DFT results

orthorhombic W4TiC5 (space group Amm2); AM05; density of states within about 0.2 eV of the Fermi level 0.552 states/eV per atom
tetragonal Ru3Al5 (space group P4mm); r²SCAN; density of states within about 0.2 eV of the Fermi level 0.560 states/eV per atom
rhombohedral CuGeAsTe (space group R3m), on the lattice of CuSiAsTe; GGA-PBEsol; density of states within about 0.2 eV of the Fermi level 0.275 states/eV per atom; mean Fermi velocity 4.760 10⁵ m/s
hexagonal YAu4Sn (space group P6/mmm); r2SCAN+SOC; density of states within about 0.2 eV of the Fermi level 0.420 states/eV per atom
rhombohedral InCu2Sn4 (space group R-3m), +2% biaxial strain in the (11-20) plane; r2SCAN+SOC; density of states within about 0.2 eV of the Fermi level 0.381 states/eV per atom; energy relative to the unstrained cell 4.439 meV/atom; mean in-plane stress, positive in tension 1.536 GPa
tetragonal TaWRu3Co3 (space group P4mm); HSE; density of states within about 0.2 eV of the Fermi level 0.364 states/eV per atom
tetragonal YPd5Ge (space group P4/mmm); GGA-PBEsol; density of states within about 0.2 eV of the Fermi level 0.153 states/eV per atom; shear modulus (Hill average) 61.43 GPa; Young's modulus (Hill average) 162.9 GPa; elastic constant C11 218.8 GPa; elastic constant C12 137.3 GPa; elastic constant C13 113.7 GPa
γ-TiCu (space group P4/nmm), -1.5% biaxial strain in the (110) plane; GGA-PBEsol; density of states within about 0.2 eV of the Fermi level 0.586 states/eV per atom; mean Fermi velocity 3.960 10⁵ m/s; energy relative to the unstrained cell 5.543 meV/atom; mean in-plane stress, positive in tension -4.602 GPa
tetragonal PtIrSi (space group P4/nmm); HSE; density of states within about 0.2 eV of the Fermi level 0.311 states/eV per atom
rhombohedral Hf2WGa3 (space group R-3m), on the lattice of Hf2WAl3; GGA-PBEsol; density of states within about 0.2 eV of the Fermi level 0.534 states/eV per atom
CaYPt4In2 (space group P-6m2); GGA-PBEsol; density of states within about 0.2 eV of the Fermi level 0.407 states/eV per atom; shear modulus (Hill average) 40.48 GPa; Young's modulus (Hill average) 109.3 GPa; elastic constant C11 186.5 GPa; elastic constant C12 117.3 GPa; elastic constant C13 82.73 GPa
tetragonal Sc3Rh2Pt (space group P4/mmm); DFT-LDA (remark: doubtful); density of states within about 0.2 eV of the Fermi level 0.475 states/eV per atom
tetragonal Mg2SbH (space group P4/nmm); DFT-LDA; density of states within about 0.2 eV of the Fermi level 0.127 states/eV per atom
tetragonal Mg3HfPd4 (space group P4/mmm); HSE; density of states within about 0.2 eV of the Fermi level 0.389 states/eV per atom
orthorhombic Hf3C (space group Immm); HSEsol; density of states within about 0.2 eV of the Fermi level 0.554 states/eV per atom; mean Fermi velocity 4.395 10⁵ m/s
hexagonal ZrNiSb (space group P63mc); GGA-PBEsol; density of states within about 0.2 eV of the Fermi level 0.495 states/eV per atom; shear modulus (Hill average) 65.61 GPa; Young's modulus (Hill average) 167.5 GPa; elastic constant C11 226.9 GPa; elastic constant C12 99.61 GPa; elastic constant C13 82.24 GPa
orthorhombic W4Pd (space group Fmmm); HSE; density of states within about 0.2 eV of the Fermi level 0.469 states/eV per atom
tetragonal W4PdSi5 (space group P4/mmm); r2SCAN+SOC; density of states within about 0.2 eV of the Fermi level 0.635 states/eV per atom
orthorhombic Co5Pt (space group Cmmm); TM; density of states within about 0.2 eV of the Fermi level 1.052 states/eV per atom; spin polarisation near the Fermi level -71.50 %; largest spin moment on one atom 1.788 μB
MgYAuAg (space group F-43m); r²SCAN; density of states within about 0.2 eV of the Fermi level 0.580 states/eV per atom; mean Fermi velocity 6.358 10⁵ m/s; shear modulus (Hill average) 18.30 GPa; Young's modulus (Hill average) 51.12 GPa; elastic constant C11 108.4 GPa; elastic constant C12 69.95 GPa
orthorhombic CdLaY (space group Cmcm); r2SCAN-L; density of states within about 0.2 eV of the Fermi level 0.951 states/eV per atom
rhombohedral V3Mo3Ge2 (space group R32); r²SCAN; density of states within about 0.2 eV of the Fermi level 0.400 states/eV per atom
Sc2RuIn (space group P4/mmm), at 3 GPa; WC; density of states within about 0.2 eV of the Fermi level 0.356 states/eV per atom; mean Fermi velocity 5.455 10⁵ m/s
trigonal Pt7Ni2 (space group P-31m), +2.4% biaxial strain in the (11-20) plane, other dimensions held; r²SCAN; density of states within about 0.2 eV of the Fermi level 0.877 states/eV per atom; spin polarisation near the Fermi level -24.67 %; largest spin moment on one atom 1.270 μB; energy relative to the unstrained cell 26.43 meV/atom; mean in-plane stress, positive in tension 11.25 GPa